{"compound": "trigonal KInW₂O₈", "space_group": "P3̄m1", "method": "PBEsol", "single-crystal elastic constant C44 [GPa]": 11.13, "maximum zone-centre vibrational frequency of the computational cell [cm^-1]": 998.1, "polycrystalline Poisson's ratio ν (Hill average)": 0.282, "polycrystalline P-wave velocity [km s⁻¹]": 3.254, "aggregate shear-wave velocity VS [km s⁻¹]": 1.792, "Debye temperature derived from elastic moduli [K]": 227.2}
{"compound": "monoclinic Au₅Sn", "space_group": "C2", "method": "r²SCAN", "ΔHf [eV/atom]": -0.01, "observed": "Au5Sn (ζ′, hcp, R32): formation enthalpy -34.8 kJ/mol"}
{"compound": "Ti2TaGe", "space_group": "Fm-3m", "method": "MACE-MPA-0 (machine-learned potential)", "minimum optical phonon frequency ω_min at the Γ point (imaginary modes negative) [cm^-1]": 146.1}
{"compound": "trigonal CaSn₂S₃", "space_group": "P3̄m1", "method": "LDA", "computed band gap [eV]": 0.24}
{"compound": "tetragonal YZnCuSi₂", "space_group": "I4̄m2", "method": "r²SCAN", "ρλ along the c-axis [10⁻¹⁶ Ω m²]": 21.98}
{"compound": "tetragonal Ga₂MoWO₈F₂", "space_group": "P4̄m2", "system": "+1.6% [100] uniaxial strain", "method": "PET-OMat-S+D3(BJ) (machine-learned potential)", "strain energy [meV atom⁻¹]": 1.698, "uniaxial tensile stress (negative in compression) [GPa]": 2.575}
{"compound": "tetragonal Ta₂In", "space_group": "I4/mmm", "system": "at the lattice parameters of V₂In", "method": "r²SCAN", "minimum optical phonon frequency ω_min at the Γ point (imaginary modes negative) [cm^-1]": 185.6}
{"compound": "tetragonal Ga₄SnSb₂Te", "space_group": "I4̄2m", "method": "PET-OMat-S (machine-learned potential)", "minimum optical phonon frequency ω_min at the Γ point (imaginary modes negative) [cm^-1]": 45.76}
{"compound": "orthorhombic V₉Ti₂Re", "space_group": "Cmmm", "system": "biaxial ε∥ = +2%, (010) plane", "method": "r²SCAN", "remark": "without LO-TO splitting", "highest phonon wavenumber at q = 0 (without LO–TO splitting) [cm^-1]": 268}
{"compound": "orthorhombic Rb₂PdF₃Cl", "space_group": "Amm2", "system": "[001], [010] shear strain component = +4.5%", "method": "PBEsol", "strain energy [meV atom⁻¹]": 1.811, "shearing stress (τ) [GPa]": 0.582}
{"compound": "Mg3CdSe4", "space_group": "Cm", "method": "HSE06", "computed band gap [eV]": 2.98}
{"compound": "trigonal Hg₄SSe₃", "space_group": "P3m1", "method": "PET-OMAD-S (machine-learned potential)", "shear modulus (VRH average) [GPa]": 13.16, "polycrystalline Young's modulus (Hill) [GPa]": 36.37, "single-crystal elastic constant C11 [GPa]": 68.57, "single-crystal elastic constant C12 [GPa]": 44.94, "single-crystal elastic constant C13 [GPa]": 38.11, "single-crystal elastic constant C33 [GPa]": 81.39}